DFT results

DFT-HSE06 predicts that a B–B defect pair (B_Mg–B_Mg) in MgO [Fm-3m] (in its lowest form at each charge) (remark: not checked against measurements) has a (0/2+) transition level above the valence band of 3.71 eV, a pressure derivative of the (+2/0) level position above the valence-band maximum of -12 meV/GPa and a pressure derivative of the (+2/0) level depth below the conduction-band minimum of 76 meV/GPa.
DFT-HSE06 predicts that interstitial Al in cubic Y2O3 [Ia-3] (remark: a lower state may be missing; the host's gap may be too narrow; this method missed its lab check) has a (2+/3+) triple donor level above the valence band of 4.27 eV and a (2+/3+) triple donor level below the conduction band of 1.39 eV.
r²SCAN+rVV10 gives the Sn vacancy (V_Sn) in a free-standing puckered SnS monolayer (remark: one charge is never the lowest in HSE06 (negative U); such values missed their lab check) a (2−/−) double acceptor level above the valence band of 0.82 eV, a (2−/−) double acceptor level below the conduction band of 1.05 eV and a CTL (-1/-2) w.r.t. vacuum of -4.13 eV.
DD-r²SCAN gives a Si-on-C antisite (Si_C) in 4H-SiC (in its lowest form at each charge) (remark: not checked against measurements) a (0/+) donor level above the valence band of 0.52 eV, a pressure derivative of the (+1/0) level position above the valence-band maximum of 6 meV/GPa and a pressure derivative of the (+1/0) level depth below the conduction-band minimum of -3 meV/GPa.
HSE06 on r²SCAN geometries gives an excess In atom dissolved in porous OSG (SiCOH) at two methyl groups per three Si (mean over cells' lowest sites) (remark: not checked against measurements; the glass is a bond-switching model) a (0/+) donor level above the valence band of 4.91 eV.
DFT-HSE06 gives W-site Se in free-standing 2H-WSe2 single layer (remark: an unsure charge correction; such values missed their lab check) a (2−/−) double acceptor level above the valence band of 2.41 eV, a (2−/−) double acceptor level below the conduction band of -0.33 eV and a CTL (-1/-2) w.r.t. vacuum of -3.06 eV.
Experiment gives Si (Fd-3m) a defect level below the conduction band of 0.045 eV (for N, donor, electrical) and a defect level below the conduction band of 0.045 eV (for N, donor, implanted nitrogen). DFT-r2SCAN predicts that N at a substitutional site (N_Si) in diamond cubic Si (net spin 0 μB at charge +1 and 1 μB at charge 0) (remark: this method missed its lab check) has a (0/+) donor level above the valence band of 0.17 eV and a (0/+) donor level below the conduction band of 0.60 eV.
DD-RSH-CAM gives Hf-site Sb (Sb_Hf) in ordered Hf0.5Zr0.5O2 [Cmmm] (remark: this method missed its lab check) a (−/+) transition level above the valence band of 4.32 eV and a (−/+) transition level below the conduction band of 2.14 eV.
G0W0@r²SCAN + r²SCAN relaxation energies predicts that Zn-site Mo (Mo_Zn) in wurtzite ZnO (remark: less sure for a partly filled d or f shell; an unsure finite-size correction; the host's gap may be too narrow; not converged with the cell's size; not checked against measurements) has a (3+/4+) transition level above the valence band of 0.62 eV.
r²SCAN+rVV10+SOC gives substitutional Hf on the W site with an adjacent H adatom in freestanding single-layer 2H-WS2 (remark: the same atoms are lower as another defect; such values missed their lab check) a (−/0) acceptor level above the valence band of 0.55 eV, a (−/0) acceptor level below the conduction band of 1.17 eV and a CTL (0/-1) w.r.t. vacuum of -5.18 eV.
dielectric-dependent range-separated hybrid r²SCAN predicts that Y on Mo's site in free-standing monolayer 2H-MoS2 (remark: such values missed their lab check) has a (2−/−) double acceptor level above the valence band of 2.32 eV, a (2−/−) double acceptor level below the conduction band of 0.44 eV and a CTL (-1/-2) w.r.t. vacuum of -4.34 eV.
r²SCAN+rVV10+SOC gives Sn on S's site in free-standing monolayer 1T-HfS2 (remark: depends on the cell's size; such values missed their lab check) a (0/+) donor level above the valence band of 1.36 eV, a (0/+) donor level below the conduction band of 0.21 eV and a CTL (+1/0) w.r.t. vacuum of -5.29 eV.
PBEsol on r²SCAN geometries gives atomic Mo incorporated interstitially in a-C:H ([H] = 36 at.%) (mean over cells' lowest sites) (remark: not checked against measurements; the glass is a bond-switching model; charge or spin leaves the guest in some cells; this method may prefer other sites; inside a band) a (+/2+) double donor level above the valence band of -1.15 eV.
G0W0@r²SCAN + r²SCAN relaxation energies gives Bi on Ti's site in anatase TiO2 [I41/amd] (remark: spin-orbit coupling matters here, and is left out; the host's gap is unsure; not converged with the cell's size; not checked against measurements) a (−/+) transition level above the valence band of 2.31 eV.
DD-r²SCAN gives Al-site B (B_Al) in wurtzite AlN (in its lowest form at each charge) (remark: not checked against measurements) a (0/+) donor level above the valence band of 1.09 eV, a pressure derivative of the (+1/0) level position above the valence-band maximum of -34 meV/GPa and a pressure derivative of the (+1/0) level depth below the conduction-band minimum of 78 meV/GPa.
DFT-HSE06 gives a H–H defect pair (H_i–H_i) in zircon-type HfSiO4 (in its lowest form at each charge) (remark: not checked against measurements) a (2−/0) transition level above the valence band of 5.53 eV, a pressure derivative of the (0/-2) level position above the valence-band maximum of 4 meV/GPa and a pressure derivative of the (0/-2) level depth below the conduction-band minimum of 20 meV/GPa.